Zr3CoN (Cmcm) / DFT (r2SCAN) / B0 159 GPa
CdSiN2 (Pna21) / DFT (r2SCAN) / computed minimum direct energy gap 2.52 eV
Mg2Ga2Se2S3 (P-3m1), (0001) surface / r2SCAN+rVV10 / surface energy 0.13 J/m²
MgAl6O10 (Cm), O self-interstitial / DFT (r2SCAN) / E_bind (single O interstitial) -1.99 eV / volume change on inserting one O atom 6.8 Å³ / change in the cell's net magnetic moment due to a single oxygen interstitial 0.00 μB
Nb2PdAl3(10-10) (P6_3/mmc) / DFT (r2SCAN) / surface energy 2.18 J/m²
Pr3Al4Si6 (P-3m1) / DFT (r2SCAN) / rigidity modulus 45 GPa / Young's modulus of elasticity 114 GPa
AgZn2Al(101) (Pmm2) / DFT (r2SCAN) (remark: on the ZnAl side of (101), N next to Al, H to Zn) / r²SCAN barrier height Eb for dissociative chemisorption of gaseous NH3 0.64 eV / NH3 dissociation barrier relative to the adsorbed molecule at the r2SCAN level 1.46 eV / r2SCAN TS energy for NH3 dissociation relative to the gas-phase molecule and clean surface 0.642 eV
Rh3TlSnS2 (R-3m) / hybrid DFT (HSE06) / computed minimum direct energy gap 0.39 eV / computed energy gap including spin-orbit interaction 0.13 eV